We ran revTPSS on HfTi2VN4 (P3m1) and found that its average DOS within approximately ±0.2 eV of the Fermi level is 0.504 states/eV per atom.
When RbZnSb (No. 194) is calculated with DFT-HSE06 (remark: doubtful: it includes the strain energy of another functional's geometry), the formation energy per atom is -0.47 eV atom⁻¹.
We ran PET-OMat-S (machine-learned potential) on TaNbN2 (P-6) (remark: without LO-TO splitting) and found that its top zone-centre optical mode is 670 cm^-1.
When Rh3NiGa2 (Cmmm) is calculated with PBEsol+SOC, the magnetization M is 0.16 μB/atom.
When LaFeF6 (No. 225) is calculated with PBEsol+U (remark: doubtful), the electron effective mass m* is 5.43 m_0.
When chalcopyrite LiInTe2 (I-42d) (+2.4% biaxial strain in the (110) plane) is calculated with DFT-r2SCAN, the lowest q = 0 optical phonon frequency ν_opt (minus sign if imaginary) is 46.57 cm^-1, the average ε∞ is 6.385 and the n∞ (orientational average) is 2.527.
We ran r2SCAN+D3(BJ) on GaGeP (No. 156) and found that its calculated energy band gap is 1.11 eV.
When Sn2O3 (No. 12) (biaxially strained by +2% in the (001) plane) is calculated with DFT (LDA), the calculated min. direct gap is 1.954 eV.
When BaPdAu2 (No. 166) is calculated with DFT-r2SCAN, the lowest q = 0 optical phonon frequency ν_opt (minus sign if imaginary) is 52.26 cm^-1.
We ran DFT-r2SCAN on YZrSnC (No. 187) (cell parameters taken from ScZrSnC) and found that its room-temperature resistivity is 18.9 micro-ohm cm.
We ran DFT-r2SCAN on Y2PbSnO6 (No. 148) (remark: doubtful) and found that its phonon thermal conductivity along the c-axis at room temperature is 3.005 W/(m·K).
We ran r2SCAN+D3(BJ) on PtSSe (No. 156) (at a pressure of 6 GPa) and found that its average DOS within approximately ±0.4 eV of the Fermi level is 0.214 states/eV per atom.